crystal	symmetry	method	remark	result
intermetallic Pt<sub>2</sub>MgGa	#123	HISS+SOC	-	near-Fermi-level density of states (DOS, window half-width ≈ 0.2 eV) 0.187 states/eV per atom; mean Fermi velocity ⟨v<sub>F</sub>⟩ 9.963 10⁵ m/s
Mo8FeW	P-1	rev-vdW-DF2	not the ground state	near-Fermi-level density of states (DOS, window half-width ≈ 0.2 eV) 0.714 states/eV per atom; spin polarization near E<sub>F</sub> 9.88 %; highest spin moment of any atom 2.290 μB